Computed values

## non-crystalline InGaZnO₄ formed by cooling at 270 kelvin per picosecond, O atom (bonded to 1 Ga and 3 Zn; 2.97 Å from the defect) at interstitial H (charge -1; as H on metal; nearest metals Zn at 1.7 Å, In at 1.9 Å, Zn at 2.6 Å, Ga at 2.8 Å and Ga at 3.0 Å)
HSE06 on r2SCAN geometries results
remark: such values missed their lab check; a learned potential made the glass; usually not the lowest form at this charge
quadrupole coupling C_Q of ¹⁷O: -3.82 MHz

## F-terminated α-cristobalite SiO₂(101) surface (4.9 F/nm²) after adsorption of 0.6 HF molecules per nm², A = 1.63 nm² per surface cell
r2SCAN+rVV10 results
remark: a rebuilt layer, which a real surface needn't reach; from a provisional projection
mean ICOHP of the intact back bonds to O before the modification (surface Si bonded to 1 F of the added atoms): -9.08 eV
mean ICOHP of the intact back bonds to O after the modification (surface Si bonded to 1 F of the added atoms): -9.18 eV